First-principles data

r2SCAN+rVV10 run on H₂S precursor or reactant on an unpassivated monoclinic WO₃(001) surface, coverage 0.92 × 10¹⁴ cm⁻², molecular state finished: adsorbate net charge from Bader analysis = 0.13 e, adsorbate-induced shift of the vacuum level = -0.33 eV